DFT results

r2SCAN+rVV10 predicts that GaAu3Ba2Sb4 [P-4m2] has a shear modulus of 20.5 GPa, an E-modulus of 55.6 GPa, a Poisson's coefficient ν of 0.36, a calculated density of 8.86 g cm⁻³, a bulk modulus of 66.0 GPa and an A^U of 0.87.
r²SCAN gives ScZrPdAu [F-43m] a dip position in the reflection spectrum of 460 nm and a reflectance R(λ_dip) of 27 %.